| Compound | Space group | System | Method | Remark | Result | measured |
|---|---|---|---|---|---|---|
| Al2AgSbSe2 (001) | I-4m2 | - | r2SCAN+rVV10 | may be polar | surface energy 1.08 J/m2 | - |
| MoCrF7 | P1 | - | r2SCAN+U+rVV10 | - | net magnetic moment 0.00 μB/atom | - |
| MnSi2 | Fddd | - | DFT-r2SCAN | - | net magnetic moment 0.00 μB/atom | - |
| Ti9C2O4 | P-3c1 | - | DFT-r2SCAN | - | bulk modulus 213 GPa | - |
| Ta2Mn3Co | R-3m | - | r2SCAN with spin-orbit coupling in second variation | - | orbital moment of the most magnetic atom in r2SCAN -0.007 μB | - |
| VFeO4 | Cc | transition: Néel | HSE06 fit to orders, Monte Carlo | - | Néel temperature by the fit to orders in HSE06 196 K | VFeO4 (P-1): Néel temperature 22 K (Mössbauer) |
| Ge2TcO6 | P2_1/c | - | DFT-r2SCAN | - | formation energy -1.75 eV/atom | - |
| V2CaO6 | C2/m | - | r2SCAN+rVV10 | - | formation energy -2.87 eV/atom | - |
| Cu15Fe3Sc16Ti2O37N2 | P-62m | - | r2SCAN+U | the magnetic order is undecided | net magnetic moment 0.07 μB/atom | - |
| MgPd5P4 | P4/mmm | - | r2SCAN+rVV10 | - | net magnetic moment 0.00 μB/atom | - |
| Zn2K2O3 | P4_2/mbc | ISPIN = 1 | DFT-r2SCAN | - | density 2.47 g/cm³; cohesive energy 3.22 eV/atom | - |
| Al3MnN4 (110) | Cm | - | DFT-r2SCAN | - | surface energy 2.04 J/m2 | - |
| SrH2 | P4/nmm | - | DFT-r2SCAN | - | formation energy -0.63 eV/atom | SrH2 (Pnma): formation enthalpy -180.3 kJ/mol (298 K) |
| Mo2AlN5 | P3m1 | - | DFT-r2SCAN | - | formation energy -0.65 eV/atom | - |
| CuSnCl3 | R3c | - | DFT-r2SCAN | - | formation energy -0.88 eV/atom | - |
| Ti2Al2YLuSr2O12 | P1 | - | DFT-r2SCAN | - | shear modulus 113 GPa; Young's modulus 285 GPa | - |